First-principles data

Sr2MgPt7P3 (space group I-4m2, No. 119) / r2SCAN / platinum 5d occupation number per atom: 9.0 / band center ε_5d − E_F of occupied Pt states: -3.56 eV / phosphorus 3p occupation number per atom: 3.8 / band center ε_3p − E_F of occupied P states: -4.64 eV
MgMn3Fe3P4 (space group P-6m2, No. 187) / r2SCAN / R at λ = 450 nm: 48 % / R at λ = 550 nm: 52 % / R at λ = 633 nm: 48 % / R at λ = 650 nm: 48 %
Tl6TeS2 (space group P31m, No. 157) / r2SCAN+rVV10 shifted to the HSE06 gap / n(0): 3.58 / high-frequency dielectric constant: 12.8 / n(589 nm): 4.84 / long-wavelength birefringence: 0.135 / optical anisotropy Δn (589 nm): 0.298 / direct absorption edge (α = 1 μm⁻¹): 1.46 eV
MgCrON (space group P4/mmm) / r2SCAN / electric field gradient V_zz at Mg: 1.22 ×10²¹ V/m² / EFG asymmetry (Mg): 0.00 / abs(C_Q) for Mg: 5.85 MHz / highest nuclear quadrupole resonance frequency of magnesium: 1.76 MHz / electric field gradient V_zz at Cr: -14.5 ×10²¹ V/m² / EFG asymmetry (Cr): 0.00
Sc2RhIrIn4 (space group Amm2, No. 38) / r2SCAN / average interband ε₂ between 800 and 2500 nm: 23
Pd9PtGa2 (space group P4/mmm, No. 123) / r2SCAN / average volume per atom: 14.7 Å³/atom
AgAuTe2 (space group Immm, No. 71) / r2SCAN+rVV10 / unscreened intraband plasma energy: 3.27 eV / minimum Drude plasma frequency over polarization directions: 3.14 eV / lowest bulk plasmon energy: 14.02 eV / solar absorptance of an opaque sample: 52 % / daylight transmission at 10 nm thickness: 37 % / width of the hyperbolic frequency range: 0.00 eV
CoRu7 (space group P-6m2, No. 187) / r2SCAN / bulk modulus B: 314 GPa
Cs3Cr2Se4 (space group C2/c) / r2SCAN+rVV10 / electric field gradient V_zz at Cr: -1.01 ×10²¹ V/m² / EFG asymmetry (Cr): 0.80 / abs(C_Q) for Cr: 3.68 MHz / highest nuclear quadrupole resonance frequency of chromium: 2.03 MHz
Ni3Be2Si2 (space group R3m, No. 160) / r2SCAN / interband ε_2 at 3 eV: 7.5 / interband ε_2 at 5 eV: 13
ScMgZn4 (space group F-43m, No. 216) / r2SCAN / scandium 3d density of states at the Fermi energy per eV per scandium atom: 0.91 / zinc 3d density of states at the Fermi energy per eV per zinc atom: 0.008
Ag4ScF7 (space group C2/m) / r2SCAN / calculated change in the smallest direct energy gap per unit volumetric strain: 1.31 eV / bulk modulus (K): 40.4 GPa